Relaxed structures from a DFT study of the reaction BCl3 → BCl2* + Cl* (dissociative adsorption) on bare Ge(100), with buckled dimers (p(2×2))

They can include metastable forms and reference structures, such as a clean host or a free molecule. Learned potentials proposed many of the starting structures, and made any amorphous part.

A slab (BCl3Ge56H16), relaxed in r2SCAN+rVV10 with the first 32 atoms held:
76
Lattice="11.3135 0 0 0 11.3135 0 0 0 27.5" pbc="T T F"
H 3.683 0.842 6.007
H 9.322 0.855 6
H 4.815 1.974 6.007
H 10.459 1.992 6
H 0.855 3.665 6
H 6.498 3.683 6.007
H 1.992 4.802 6
H 7.63 4.815 6.007
H 3.665 6.511 6
H 9.34 6.498 6.007
H 4.802 7.649 6
H 10.472 7.63 6.007
H 0.842 9.34 6.007
H 6.511 9.322 6
H 1.974 10.472 6.007
H 7.649 10.459 6
Ge 2.828 0 6.938
Ge 8.485 0 6.938
Ge 0 2.828 6.938
Ge 5.657 2.828 6.938
Ge 2.828 5.657 6.938
Ge 8.485 5.657 6.938
Ge 0 8.485 6.938
Ge 5.657 8.485 6.938
Ge 1.414 1.414 8.352
Ge 7.071 1.414 8.352
Ge 4.243 4.243 8.352
Ge 9.899 4.243 8.352
Ge 1.414 7.071 8.352
Ge 7.071 7.071 8.352
Ge 4.243 9.899 8.352
Ge 9.899 9.899 8.352
Ge 0.001 0.004 9.761
Ge 8.528 2.784 9.759
Ge 2.788 2.874 9.756
Ge 0.005 5.648 9.764
Ge 5.635 5.673 9.755
Ge 2.869 8.445 9.767
Ge 8.445 8.523 9.754
Ge 5.669 11.306 9.76
Ge 4.219 1.436 11.082
Ge 7.09 4.239 11.062
Ge 9.888 7.111 11.089
Ge 1.435 9.877 11.101
Ge 7.052 9.909 11.248
Ge 9.923 1.387 11.253
Ge 1.4 4.262 11.256
Ge 4.254 7.046 11.27
Ge 5.672 2.839 12.449
Ge 8.489 5.644 12.442
Ge 2.838 0.01 12.486
Ge 0.031 8.467 12.491
Ge 0.023 2.804 12.703
Ge 2.801 5.668 12.734
Ge 5.664 8.48 12.715
Ge 8.53 11.257 12.699
Ge 7.046 1.44 13.982
Ge 4.173 4.066 14.04
Ge 9.866 4.323 13.96
Ge 7.266 7.131 14.043
Ge 1.556 1.424 14.082
Ge 1.388 7.195 14.077
Ge 9.873 9.698 14.088
Ge 4.081 9.829 14.069
Ge 6.23 5.086 14.817
Ge 0.697 10.582 14.844
Ge 4.906 0.66 14.87
Ge 7.984 3.349 15.204
Ge 10.73 6.245 15.225
Ge 3.245 2.394 15.697
Ge 8.921 8.026 15.739
Ge 2.378 8.886 15.667
B 8.495 2.971 17.152
Cl 0.058 5.393 17.165
Cl 9.594 1.652 17.472
Cl 7.861 3.926 18.458

A slab (BCl3Ge56H16), relaxed in r2SCAN+rVV10 with the first 32 atoms held:
76
Lattice="11.3135 0 0 0 11.3135 0 0 0 27.5" pbc="T T F"
H 3.683 0.842 6.007
H 9.322 0.855 6
H 4.815 1.974 6.007
H 10.459 1.992 6
H 0.855 3.665 6
H 6.498 3.683 6.007
H 1.992 4.802 6
H 7.63 4.815 6.007
H 3.665 6.511 6
H 9.34 6.498 6.007
H 4.802 7.649 6
H 10.472 7.63 6.007
H 0.842 9.34 6.007
H 6.511 9.322 6
H 1.974 10.472 6.007
H 7.649 10.459 6
Ge 2.828 0 6.938
Ge 8.485 0 6.938
Ge 0 2.828 6.938
Ge 5.657 2.828 6.938
Ge 2.828 5.657 6.938
Ge 8.485 5.657 6.938
Ge 0 8.485 6.938
Ge 5.657 8.485 6.938
Ge 1.414 1.414 8.352
Ge 7.071 1.414 8.352
Ge 4.243 4.243 8.352
Ge 9.899 4.243 8.352
Ge 1.414 7.071 8.352
Ge 7.071 7.071 8.352
Ge 4.243 9.899 8.352
Ge 9.899 9.899 8.352
Ge 11.297 0.021 9.76
Ge 8.525 2.786 9.766
Ge 2.782 2.87 9.755
Ge 0.01 5.654 9.766
Ge 5.649 5.656 9.762
Ge 2.87 8.442 9.757
Ge 8.457 8.523 9.755
Ge 5.666 11.301 9.756
Ge 4.226 1.441 11.075
Ge 7.095 4.223 11.097
Ge 9.872 7.088 11.106
Ge 1.417 9.875 11.065
Ge 7.064 9.915 11.237
Ge 9.924 1.408 11.275
Ge 1.393 4.257 11.255
Ge 4.258 7.041 11.254
Ge 2.819 11.305 12.435
Ge 5.65 2.818 12.488
Ge 8.499 5.631 12.488
Ge 0.038 8.477 12.479
Ge 11.291 2.874 12.742
Ge 2.844 5.628 12.712
Ge 5.713 8.436 12.676
Ge 8.489 11.301 12.708
Ge 1.583 1.482 14.018
Ge 1.31 7.05 14.015
Ge 9.808 9.686 14.05
Ge 4.248 9.944 13.956
Ge 7.163 1.579 14.066
Ge 4.217 4.085 14.088
Ge 9.765 4.302 14.091
Ge 7.252 7.086 14.074
Ge 5.021 0.756 14.85
Ge 6.369 4.953 14.835
Ge 0.533 10.753 14.787
Ge 2.304 9.007 15.117
Ge 10.731 6.221 15.325
Ge 3.267 2.371 15.689
Ge 8.073 3.29 15.666
Ge 8.919 8.021 15.73
B 0.096 5.494 17.116
Cl 2.641 8.832 17.272
Cl 1.794 5.186 17.399
Cl 10.26 5.121 18.378

A slab (BCl3Ge56H16), relaxed in r2SCAN+rVV10 with the first 32 atoms held:
76
Lattice="11.3135 0 0 0 11.3135 0 0 0 27.5" pbc="T T F"
H 3.683 0.842 6.007
H 9.322 0.855 6
H 4.815 1.974 6.007
H 10.459 1.992 6
H 0.855 3.665 6
H 6.498 3.683 6.007
H 1.992 4.802 6
H 7.63 4.815 6.007
H 3.665 6.511 6
H 9.34 6.498 6.007
H 4.802 7.649 6
H 10.472 7.63 6.007
H 0.842 9.34 6.007
H 6.511 9.322 6
H 1.974 10.472 6.007
H 7.649 10.459 6
Ge 2.828 0 6.938
Ge 8.485 0 6.938
Ge 0 2.828 6.938
Ge 5.657 2.828 6.938
Ge 2.828 5.657 6.938
Ge 8.485 5.657 6.938
Ge 0 8.485 6.938
Ge 5.657 8.485 6.938
Ge 1.414 1.414 8.352
Ge 7.071 1.414 8.352
Ge 4.243 4.243 8.352
Ge 9.899 4.243 8.352
Ge 1.414 7.071 8.352
Ge 7.071 7.071 8.352
Ge 4.243 9.899 8.352
Ge 9.899 9.899 8.352
Ge 0.001 0.004 9.761
Ge 8.529 2.784 9.758
Ge 2.787 2.873 9.756
Ge 0.004 5.648 9.764
Ge 5.635 5.673 9.755
Ge 2.869 8.446 9.766
Ge 8.444 8.523 9.754
Ge 5.669 11.306 9.76
Ge 4.219 1.435 11.082
Ge 7.091 4.239 11.061
Ge 9.886 7.11 11.09
Ge 1.434 9.877 11.101
Ge 7.053 9.911 11.248
Ge 9.924 1.388 11.254
Ge 1.4 4.262 11.256
Ge 4.254 7.047 11.269
Ge 5.672 2.837 12.445
Ge 8.489 5.643 12.445
Ge 2.836 0.009 12.487
Ge 0.029 8.466 12.489
Ge 0.024 2.803 12.705
Ge 2.802 5.668 12.731
Ge 5.665 8.481 12.713
Ge 8.532 11.257 12.7
Ge 7.044 1.441 13.981
Ge 4.18 4.07 14.033
Ge 9.866 4.32 13.965
Ge 7.272 7.14 14.044
Ge 1.562 1.429 14.085
Ge 1.387 7.194 14.074
Ge 9.88 9.702 14.087
Ge 4.081 9.826 14.069
Ge 6.233 5.095 14.812
Ge 0.705 10.586 14.845
Ge 4.905 0.658 14.866
Ge 7.977 3.351 15.206
Ge 10.732 6.243 15.227
Ge 3.257 2.398 15.693
Ge 8.927 8.03 15.739
Ge 2.377 8.883 15.666
B 8.464 2.987 17.162
Cl 0.069 5.394 17.165
Cl 9.504 1.629 17.517
Cl 7.869 3.999 18.444

A slab (BCl3Ge56H16), relaxed in r2SCAN+rVV10 with the first 32 atoms held:
76
Lattice="11.3135 0 0 0 11.3135 0 0 0 27.5" pbc="T T F"
H 3.683 0.842 6.007
H 9.322 0.855 6
H 4.815 1.974 6.007
H 10.459 1.992 6
H 0.855 3.665 6
H 6.498 3.683 6.007
H 1.992 4.802 6
H 7.63 4.815 6.007
H 3.665 6.511 6
H 9.34 6.498 6.007
H 4.802 7.648 6
H 10.472 7.63 6.007
H 0.842 9.34 6.007
H 6.511 9.322 6
H 1.974 10.472 6.007
H 7.648 10.459 6
Ge 2.828 0 6.938
Ge 8.485 0 6.938
Ge 0 2.828 6.938
Ge 5.657 2.828 6.938
Ge 2.828 5.657 6.938
Ge 8.485 5.657 6.938
Ge 0 8.485 6.938
Ge 5.657 8.485 6.938
Ge 1.414 1.414 8.352
Ge 7.071 1.414 8.352
Ge 4.243 4.243 8.352
Ge 9.899 4.243 8.352
Ge 1.414 7.071 8.352
Ge 7.071 7.071 8.352
Ge 4.243 9.899 8.352
Ge 9.899 9.899 8.352
Ge 11.305 0.013 9.755
Ge 8.526 2.787 9.755
Ge 2.785 2.872 9.765
Ge 0.016 5.641 9.76
Ge 5.644 5.665 9.755
Ge 2.87 8.444 9.755
Ge 8.449 8.521 9.76
Ge 5.66 11.31 9.767
Ge 4.216 1.441 11.102
Ge 7.086 4.222 11.072
Ge 9.887 7.083 11.079
Ge 1.435 9.884 11.072
Ge 9.926 1.403 11.253
Ge 1.397 4.26 11.276
Ge 4.254 7.044 11.253
Ge 7.055 9.915 11.254
Ge 8.509 5.617 12.44
Ge 0.04 8.462 12.439
Ge 5.669 2.832 12.483
Ge 2.825 11.301 12.483
Ge 8.479 0.016 12.699
Ge 11.305 2.827 12.734
Ge 2.83 5.665 12.734
Ge 5.64 8.492 12.699
Ge 9.732 4.225 14.045
Ge 7.149 7.009 13.979
Ge 1.433 7.238 14.045
Ge 9.962 9.821 13.979
Ge 1.569 1.45 14.077
Ge 7.112 1.565 14.077
Ge 4.206 4.088 14.077
Ge 4.092 9.857 14.077
Ge 4.965 0.691 14.842
Ge 6.36 4.89 14.89
Ge 0.767 10.61 14.891
Ge 10.823 6.148 15.129
Ge 9.04 7.931 15.228
Ge 3.276 2.381 15.682
Ge 8.098 3.24 15.703
Ge 2.417 8.872 15.703
Cl 11.268 5.703 17.239
B 8.683 8.294 17.211
Cl 7.477 7.366 18.062
Cl 9.632 9.485 18.059

A slab (BCl3Ge56H16), relaxed in r2SCAN+rVV10 with the first 32 atoms held:
76
Lattice="11.3135 0 0 0 11.3135 0 0 0 27.5" pbc="T T F"
H 3.683 0.842 6.007
H 9.322 0.855 6
H 4.815 1.974 6.007
H 10.459 1.992 6
H 0.855 3.665 6
H 6.498 3.683 6.007
H 1.992 4.802 6
H 7.63 4.815 6.007
H 3.665 6.511 6
H 9.34 6.498 6.007
H 4.802 7.649 6
H 10.472 7.63 6.007
H 0.842 9.34 6.007
H 6.511 9.322 6
H 1.974 10.472 6.007
H 7.649 10.459 6
Ge 2.828 0 6.938
Ge 8.485 0 6.938
Ge 0 2.828 6.938
Ge 5.657 2.828 6.938
Ge 2.828 5.657 6.938
Ge 8.485 5.657 6.938
Ge 0 8.485 6.938
Ge 5.657 8.485 6.938
Ge 1.414 1.414 8.352
Ge 7.071 1.414 8.352
Ge 4.243 4.243 8.352
Ge 9.899 4.243 8.352
Ge 1.414 7.071 8.352
Ge 7.071 7.071 8.352
Ge 4.243 9.899 8.352
Ge 9.899 9.899 8.352
Ge 11.304 0.014 9.757
Ge 8.524 2.789 9.758
Ge 2.785 2.873 9.765
Ge 0.016 5.64 9.759
Ge 5.644 5.665 9.757
Ge 2.869 8.445 9.756
Ge 8.449 8.522 9.759
Ge 5.659 11.311 9.765
Ge 4.216 1.44 11.1
Ge 7.086 4.224 11.078
Ge 9.886 7.083 11.077
Ge 1.437 9.887 11.073
Ge 9.926 1.405 11.257
Ge 1.395 4.259 11.276
Ge 4.253 7.046 11.255
Ge 7.053 9.915 11.252
Ge 8.508 5.624 12.444
Ge 0.047 8.454 12.435
Ge 5.667 2.829 12.484
Ge 2.826 11.304 12.483
Ge 8.476 0.014 12.699
Ge 11.303 2.831 12.739
Ge 2.829 5.664 12.735
Ge 5.638 8.496 12.7
Ge 7.144 7.016 13.982
Ge 1.436 7.238 14.05
Ge 9.958 9.805 13.966
Ge 1.565 1.446 14.077
Ge 7.113 1.565 14.078
Ge 4.199 4.081 14.076
Ge 9.737 4.239 14.051
Ge 4.095 9.866 14.075
Ge 4.969 0.693 14.85
Ge 6.354 4.886 14.874
Ge 0.763 10.603 14.882
Ge 10.837 6.15 15.157
Ge 9.041 7.907 15.25
Ge 3.269 2.379 15.689
Ge 8.095 3.247 15.696
Ge 2.421 8.881 15.697
B 8.529 8.791 17.022
Cl 0.02 5.635 17.231
Cl 6.865 9.266 17.302
Cl 9.752 9.182 18.196

A slab (BCl3Ge56H16), relaxed in r2SCAN+rVV10 with the first 32 atoms held:
76
Lattice="11.3135 0 0 0 11.3135 0 0 0 27.5" pbc="T T F"
H 3.683 0.842 6.007
H 9.322 0.855 6
H 4.815 1.974 6.007
H 10.459 1.992 6
H 0.855 3.665 6
H 6.498 3.683 6.007
H 1.992 4.802 6
H 7.63 4.815 6.007
H 3.665 6.511 6
H 9.34 6.498 6.007
H 4.802 7.649 6
H 10.472 7.63 6.007
H 0.842 9.34 6.007
H 6.511 9.322 6
H 1.974 10.472 6.007
H 7.649 10.459 6
Ge 2.828 0 6.938
Ge 8.485 0 6.938
Ge 0 2.828 6.938
Ge 5.657 2.828 6.938
Ge 2.828 5.657 6.938
Ge 8.485 5.657 6.938
Ge 0 8.485 6.938
Ge 5.657 8.485 6.938
Ge 1.414 1.414 8.352
Ge 7.071 1.414 8.352
Ge 4.243 4.243 8.352
Ge 9.899 4.243 8.352
Ge 1.414 7.071 8.352
Ge 7.071 7.071 8.352
Ge 4.243 9.899 8.352
Ge 9.899 9.899 8.352
Ge 11.306 0.012 9.756
Ge 8.526 2.787 9.756
Ge 2.784 2.872 9.765
Ge 0.017 5.641 9.759
Ge 5.643 5.665 9.756
Ge 2.869 8.445 9.758
Ge 8.448 8.521 9.759
Ge 5.659 11.311 9.767
Ge 4.215 1.441 11.102
Ge 7.081 4.218 11.071
Ge 9.888 7.084 11.076
Ge 1.434 9.884 11.076
Ge 9.926 1.402 11.254
Ge 1.398 4.261 11.276
Ge 4.253 7.044 11.257
Ge 7.055 9.917 11.253
Ge 8.514 5.61 12.431
Ge 0.035 8.462 12.441
Ge 5.666 2.829 12.487
Ge 2.826 11.303 12.487
Ge 8.479 0.016 12.7
Ge 11.307 2.826 12.733
Ge 2.828 5.666 12.739
Ge 5.644 8.493 12.7
Ge 9.73 4.22 14.041
Ge 7.166 7.01 13.967
Ge 1.421 7.234 14.048
Ge 9.958 9.822 13.982
Ge 1.574 1.46 14.082
Ge 7.111 1.56 14.078
Ge 4.211 4.092 14.08
Ge 4.093 9.856 14.08
Ge 4.969 0.685 14.85
Ge 6.368 4.894 14.887
Ge 0.77 10.617 14.878
Ge 10.822 6.13 15.145
Ge 9.059 7.928 15.246
Ge 3.283 2.385 15.689
Ge 8.097 3.237 15.697
Ge 2.41 8.874 15.697
B 8.295 8.424 17.079
Cl 0.022 5.616 17.217
Cl 8.193 10.099 17.569
Cl 7.675 7.171 18.119

A slab (BCl3Ge56H16), relaxed in r2SCAN+rVV10 with the first 32 atoms held:
76
Lattice="11.3135 0 0 0 11.3135 0 0 0 27.5" pbc="T T F"
H 3.683 0.842 6.007
H 9.322 0.855 6
H 4.815 1.974 6.007
H 10.459 1.992 6
H 0.855 3.665 6
H 6.498 3.683 6.007
H 1.992 4.802 6
H 7.63 4.815 6.007
H 3.665 6.511 6
H 9.34 6.498 6.007
H 4.802 7.649 6
H 10.472 7.63 6.007
H 0.842 9.34 6.007
H 6.511 9.322 6
H 1.974 10.472 6.007
H 7.649 10.459 6
Ge 2.828 0 6.938
Ge 8.485 0 6.938
Ge 0 2.828 6.938
Ge 5.657 2.828 6.938
Ge 2.828 5.657 6.938
Ge 8.485 5.657 6.938
Ge 0 8.485 6.938
Ge 5.657 8.485 6.938
Ge 1.414 1.414 8.352
Ge 7.071 1.414 8.352
Ge 4.243 4.243 8.352
Ge 9.899 4.243 8.352
Ge 1.414 7.071 8.352
Ge 7.071 7.071 8.352
Ge 4.243 9.899 8.352
Ge 9.899 9.899 8.352
Ge 11.304 0.014 9.755
Ge 8.525 2.788 9.756
Ge 2.785 2.872 9.766
Ge 0.016 5.641 9.76
Ge 5.643 5.666 9.756
Ge 2.868 8.446 9.756
Ge 8.45 8.521 9.76
Ge 5.661 11.31 9.766
Ge 4.217 1.439 11.101
Ge 7.084 4.222 11.072
Ge 9.888 7.084 11.079
Ge 1.432 9.886 11.072
Ge 9.924 1.404 11.254
Ge 1.397 4.26 11.276
Ge 4.253 7.046 11.254
Ge 7.055 9.915 11.254
Ge 8.508 5.618 12.438
Ge 0.037 8.465 12.441
Ge 5.666 2.833 12.484
Ge 2.823 11.303 12.481
Ge 8.477 0.017 12.701
Ge 11.305 2.828 12.735
Ge 2.828 5.667 12.735
Ge 5.639 8.494 12.7
Ge 9.73 4.226 14.045
Ge 7.149 7.007 13.976
Ge 1.43 7.241 14.046
Ge 9.959 9.823 13.983
Ge 1.568 1.449 14.076
Ge 7.111 1.566 14.079
Ge 4.206 4.089 14.077
Ge 4.089 9.863 14.076
Ge 4.961 0.699 14.844
Ge 6.361 4.888 14.891
Ge 0.767 10.608 14.891
Ge 10.82 6.149 15.131
Ge 9.037 7.93 15.23
Ge 3.271 2.386 15.683
Ge 8.099 3.24 15.703
Ge 2.418 8.874 15.702
Cl 11.278 5.694 17.235
B 8.633 8.304 17.202
Cl 9.465 9.585 18.042
Cl 7.492 7.299 18.056

A slab (BCl3Ge56H16), relaxed in r2SCAN+rVV10 with the first 32 atoms held:
76
Lattice="11.3135 0 0 0 11.3135 0 0 0 27.5" pbc="T T F"
H 3.683 0.842 6.007
H 9.322 0.855 6
H 4.815 1.974 6.007
H 10.459 1.992 6
H 0.855 3.665 6
H 6.498 3.683 6.007
H 1.992 4.802 6
H 7.63 4.815 6.007
H 3.665 6.511 6
H 9.34 6.498 6.007
H 4.802 7.648 6
H 10.472 7.63 6.007
H 0.842 9.34 6.007
H 6.511 9.322 6
H 1.974 10.472 6.007
H 7.648 10.459 6
Ge 2.828 0 6.938
Ge 8.485 0 6.938
Ge 0 2.828 6.938
Ge 5.657 2.828 6.938
Ge 2.828 5.657 6.938
Ge 8.485 5.657 6.938
Ge 0 8.485 6.938
Ge 5.657 8.485 6.938
Ge 1.414 1.414 8.352
Ge 7.071 1.414 8.352
Ge 4.243 4.243 8.352
Ge 9.899 4.243 8.352
Ge 1.414 7.071 8.352
Ge 7.071 7.071 8.352
Ge 4.243 9.899 8.352
Ge 9.899 9.899 8.352
Ge 11.305 0.012 9.754
Ge 8.526 2.787 9.756
Ge 2.785 2.872 9.765
Ge 0.016 5.641 9.76
Ge 5.644 5.665 9.755
Ge 2.87 8.444 9.756
Ge 8.449 8.521 9.76
Ge 5.661 11.31 9.767
Ge 4.215 1.44 11.101
Ge 7.085 4.221 11.072
Ge 9.888 7.084 11.079
Ge 1.435 9.885 11.071
Ge 9.926 1.402 11.253
Ge 1.397 4.26 11.276
Ge 4.255 7.045 11.254
Ge 7.055 9.915 11.254
Ge 8.508 5.617 12.438
Ge 0.04 8.463 12.439
Ge 5.668 2.831 12.484
Ge 2.824 11.302 12.482
Ge 8.479 0.015 12.7
Ge 11.306 2.825 12.734
Ge 2.831 5.665 12.734
Ge 5.641 8.492 12.7
Ge 9.733 4.224 14.043
Ge 7.149 7.008 13.979
Ge 1.434 7.24 14.044
Ge 9.962 9.82 13.981
Ge 1.569 1.449 14.077
Ge 7.114 1.564 14.078
Ge 4.204 4.087 14.077
Ge 4.091 9.859 14.076
Ge 4.967 0.692 14.843
Ge 6.36 4.887 14.888
Ge 0.768 10.609 14.892
Ge 10.826 6.145 15.126
Ge 9.042 7.927 15.228
Ge 3.275 2.38 15.682
Ge 8.1 3.24 15.702
Ge 2.418 8.873 15.702
Cl 11.281 5.689 17.231
B 8.698 8.276 17.215
Cl 7.507 7.332 18.071
Cl 9.647 9.466 18.065
